DFT results

formula, system, functional, remark, result
clean Si(001)-(2×1) surface, "band of the Si-H stretch of SiH bonded to C and two Si (one mode per cell) at the reacting site after the step SiH4(g) → SiH3* + H* (at the two atoms of one dimer (bare Si and bare C)), 2.4 nm² cell", DFT-PBEsol, the product may have lower forms, harmonic frequency ω 2076 1/cm
"adsorbate-free Mo(110) against model SiOCH (methylated a-SiO2, 2.8 Si-bound CH3 and 1.4 OH per square nanometre)", "initial uptake of bis(ethylcyclopentadienyl)ruthenium after the inhibitor acetylacetone (enol) (100 Pa; a full layer wherever it stays), precursor at 10 Pa", transition-state theory on optB88-vdW//r²SCAN+rVV10 (no better than guessing on published processes), "r2SCAN+rVV10 missed its lab check on sticking probabilities; first steps on ideal surfaces, not a film's selectivity; one patch of a glass that a learned potential made; the slab may have a lower form; this approach missed its lab check on selectivity; uptake on Mo(110) may be too high; uptake on SiOCH may be too high", "lg of the substrate-to-substrate uptake rate ratio, Mo(110) divided by SiOCH, T = 250 °C -6.8; lg of the substrate-to-substrate uptake rate ratio, Mo(110) divided by SiOCH, T = 350 °C -6.6"
cubic boron nitride, "V_N, charge +2, spin 1/2, about Td symmetry, nucleus: N with 4 B at 1.54 to 1.57 Å, 3.78 Å from the atom with the most spin, mean of 12 alike", hybrid DFT (HSE06), -, ¹⁴N principal hyperfine coupling constant (smallest in magnitude) 0.89 MHz; intermediate-magnitude principal value of the ¹⁴N hyperfine tensor 0.92 MHz; principal ¹⁴N hyperfine coupling constant of largest magnitude 1.34 MHz; core spin-polarisation contribution to the ¹⁴N Fermi contact term -0.09 MHz
InGaZnO4 quenched into the amorphous state at 270 K ps⁻¹, "O atom (bonded to 1 In, 2 Ga and 1 Zn; 2.84 Å from the defect) at an O vacancy holding one H (charge +1; as H on metal; the missing O was bonded to 2 In and 1 Ga; nearest metals Ga at 1.9 Å, In at 2.1 Å, In at 2.5 Å, Ga at 3.5 Å and In at 3.5 Å)", LAK on r²SCAN geometries, "such values missed their lab check; a learned potential made the glass; the sign means little, as η is near 1", electric quadrupole coupling constant C_Q of the O-17 nucleus 0.78 MHz
TaF5 on hydroxylated anatase TiO2(001) with 4.7 terminal OH per nm², "coverage 0.78 per nm², intact", rev-vdW-DF2//r²SCAN+rVV10, "not checked against measurements; partly dissociated, with a bond stretched by over 18%; the real surface's reconstruction is left out; counts from the monomer, though the vapour can be largely dimers; a bond of the surface opens", "electronic adsorption energy ΔE_ads, exothermic negative -1.74 eV"
gas-phase dissociative ionization e⁻ + Te(iPr)Cl → Te(iPr) + Cl⁺ + 2 e⁻, -, r²SCAN-D4//ωB97X-D3(BJ), not checked against measurements; a structure keeps a stray imaginary mode, reaction threshold energy from thermochemistry at 0 K 15.72 eV
methyl-terminated OSG (SiCOH) with Me/Si = 1.0 (Si22C22O33H66 cell), "reaction Si-O + HF → Si-F + H-O of one molecule with one Si-O bond, at one 1.63 Å bond picked as typical, with the attacked Si bonded to 3 O and 1 C, and the leaving O to 2 Si at an angle of 148° to the bond", transition-state theory on r²SCAN+rVV10, not checked against measurements; the glass is a bond-switching model; a higher saddle may lie on the way; no tunnelling or back reaction, "log10 of the pre-exponential factor in s⁻¹ at 25 °C, including the zero-point contribution 12.9; decadic logarithm of the rate coefficient in s⁻¹ for a molecule in the site neighbouring the bond at 400 °C 2.8; log10 of the reaction rate per bond in s⁻¹ at 400 °C, in equilibrium with the gas at 1 bar -1.3; log10 of the pre-exponential factor in s⁻¹ at 400 °C, including the zero-point contribution 12.4; decadic logarithm of the rate coefficient in s⁻¹ for a molecule in the site neighbouring the bond at 900 °C 6.8; log10 of the reaction rate per bond in s⁻¹ at 900 °C, in equilibrium with the gas at 1 bar 1.6"
a Ge dangling bond (backed by three O) near the interface of GeO2 on Ge(001), "3.7 Å into the amorphous GeO2 from interface 2, total charge 0, reaction: Ge-H + H2O → Ge-OH + H2", r²SCAN+rVV10, one path at one site in one model; the products have a lower arrangement; not checked against measurements, final-state energy minus the summed energies of the separate neutral passivated site and gas-phase H2O molecule -0.18 eV